Computed values

formula & case & theory & remark & solution energy (taking up rock-salt MgO and giving off wurtzite ZnO) [eV per Mg] & change on doping in the vacuum-level step (face near the dopants minus far face) [eV] \\
\hline
a free-standing (10-10) film of 6 cation layers cut from wurtzite (P63mc) ZnO & 2×1 cell, bare, doped with 1 Mg for Zn per 34 Å² cell, dopants in the second cation layer & r2SCAN+rVV10 & not checked against measurements & 0.252 & 0.01 \\